Calculated properties

Crystal; Symmetry; Functional; Paramagnet's gap by DMFT [eV]; Largest instantaneous local moment along one axis by DMFT [μB]; Paramagnet's largest lasting local moment along one axis by DMFT [μB]
Mn5Ge; Cmmm; r²SCAN+DMFT at 600 K with a fixed double counting, paramagnetic; 0.0; 3.19; 2.80